Simulation summary

RbBe3CoF9 (P-6c2) by PBE+U -> net magnetic moment μ 0.21 μB/atom
LaYTi2O6 (P4/mmm) by MACE-MPA-0 (machine-learned potential) -> elastic stiffness coefficient c44 57.20 GPa
TaTiRu3Co3 (P4mm) by DFT (PBEsol) -> near-Fermi-level density of states (DOS, window half-width ≈ 0.2 eV) 1.172 states/eV per atom
WTiS2Te2 (P-6m2) by DFT (PBE) (remark: doubtful: it includes the strain energy of another functional's geometry) -> heat of formation -0.57 eV/atom
CuPbF6 (P-1), +0.75% shear deformation between [001] and [100] by DFT (PBEsol) -> net magnetic moment μ 0.12 μB/atom
wurtzite InSb by PET-OMat-S (machine-learned potential) -> frequency of the lowest Γ-point optical mode (negative values denote imaginary frequencies) 31.14 cm^-1
cinnabar-type HgSe (P3221) by HSE06 hybrid DFT -> calculated smallest valence-to-conduction band gap at the same k-point 1.240 eV [measured: HgSe (F-43m): band gap = 0.0 eV (zero-gap material)]
NaLiMn4S8 (F-43m), ε_biax = +1% in the (110) plane, all other strains zero by DFT (PBEsol) -> average distance from each atom to its closest neighbor 2.347 Å, smallest first-neighbour distance of sodium 2.489 Å, maximum distance from Na to its first-shell neighbors 2.495 Å